Simulation summary

Compound & Symmetry & Case & Theory & Remark & Highest zone-center phonon frequency [cm-1] \\
\hline
Bi$_2$RuCoO$_6$ & C2/m, no. 12 & - & MACE-MPA-0 (machine-learned potential) & without LO-TO splitting & 556 \\
Cd$_5$Zn$_3$S$_7$Te & Cm, no. 8 & - & Stillinger-Weber (force field) & without LO-TO splitting & 431 \\
Sr$_3$HfSnO$_7$ & I4mm, no. 107 & - & MACE-MPA-0+D3(BJ) (machine-learned potential) & without LO-TO splitting & 717 \\
ZnSc2CSn & P4/mmm & - & MACE-MPA-0 (machine-learned potential) & without LO-TO splitting & 485 \\
NiAg3Cu4 & P2/m & - & EAM (force field) & without LO-TO splitting & 230 \\
Ca$_2$MgRu$_2$ & Immm, no. 71 & - & PET-OMat-S (machine-learned potential) & without LO-TO splitting & 321 \\
Ag$_8$Sn$_3$ & C2/m, no. 12 & - & SevenNet-0 (machine-learned potential) & without LO-TO splitting & 112 \\
C$_4$H$_8$N$_{10}$O$_8$ & P-1, no. 2 & - & PET-MAD-S 1.6+D3(BJ) (machine-learned potential) & without LO-TO splitting & 3459 \\
TiFe$_2$Cd & P4/mmm, no. 123 & - & MACE-MPA-0 (machine-learned potential) & without LO-TO splitting & 240 \\
NpIr$_2$Si$_2$ & P4/nmm, no. 129 & +2.25% uniaxial strain along [001], other dimensions held & DFT (PBEsol) & not the ground state; without LO-TO splitting & 433 \\
VFeCoNi & Pmmm, no. 47 & - & DFT (PBEsol) & doubtful; without LO-TO splitting & 289 \\
UCuGa & P-62m, no. 189 & - & r2SCAN meta-GGA & doubtful; without LO-TO splitting & 201 \\
Ti5FeSn2O & Cm & - & SevenNet-0 (machine-learned potential) & without LO-TO splitting & 374 \\
MgSc$_2$Ni & P4/mmm, no. 123 & - & PET-OMat-S (machine-learned potential) & without LO-TO splitting & 238 \\
ordered Ge$_{1.5}$Si$_{1.5}$N$_4$ & R3, no. 146 & -0.75% biaxial strain in the (0001) plane & DFT (PBEsol) & without LO-TO splitting & 915 \\
Ca$_3$CuN$_2$O & P4/mmm, no. 123 & - & DFT (PBEsol) & without LO-TO splitting & 687 \\
BaCr$_3$O$_4$ & Cmmm, no. 65 & - & PET-OMat-S (machine-learned potential) & not the ground state; without LO-TO splitting & 609 \\
CaLaPTe & R3m, no. 160 & - & r2SCAN meta-GGA & without LO-TO splitting & 235 \\
Cd$_3$Hg$_3$Se$_5$Te & P3m1, no. 156 & - & r2SCAN meta-GGA & without LO-TO splitting & 188 \\
MgPb$_2$Zn$_3$Te$_6$ & Pmm2, no. 25 & - & DFT (PBEsol) & without LO-TO splitting & 276 \\
MnFe2In & P4/mmm & - & r2SCAN meta-GGA & without LO-TO splitting & 266 \\
WIrCu$_4$ & F-43m, no. 216 & - & DFT (PBEsol) & without LO-TO splitting & 424 \\
Ge$_2$MgSSe$_2$ & P-3m1, no. 164 & - & r2SCAN meta-GGA & without LO-TO splitting & 279 \\
Ni$_7$Au$_2$ & P-62m, no. 189 & - & r2SCAN meta-GGA & without LO-TO splitting & 276 \\
RuW3Ni2Ag2Al8 & Fmmm & - & MACE-MPA-0 (machine-learned potential) & without LO-TO splitting & 332 \\
NaMgAsO$_4$ & I-4, no. 82 & - & SevenNet-0 (machine-learned potential) & without LO-TO splitting & 803 \\
AuAg2Te2 & C2/m & - & PET-OMat-S (machine-learned potential) & without LO-TO splitting & 147 \\
MgCd$_2$SSe$_2$ & Imm2, no. 44 & - & DFT (PBEsol) & without LO-TO splitting & 328 \\
TiNi$_5$ & F-43m, no. 216 & - & SevenNet-l3i5 (machine-learned potential) & without LO-TO splitting & 406 \\
Co4NiPt3 & Cm & - & MACE-MPA-0 (machine-learned potential) & without LO-TO splitting & 266 \\
In3Al5PAs7 & Pm & - & MACE-MPA-0 (machine-learned potential) & without LO-TO splitting & 405 \\
Fe2NiZnN & P4/mmm & - & PET-OMat-S (machine-learned potential) & without LO-TO splitting & 633 \\